Ag3 Co4 Pd1 (R-3m, no. 166) by PBEsol -> density of states within about 0.4 eV of the Fermi level 1.197 states/eV per atom, spin polarisation near the Fermi level -75.46 %, largest spin moment on one atom 1.801 μB